DFT results

Ba8 Ge3 O16 Si1 in Pm by DFT (LDA) (remark: doubtful: it includes the strain energy of another functional's geometry) → E_mix (ref. Ba2SiO4 and Ba2GeO4, both Pnma) 2.583 meV per atom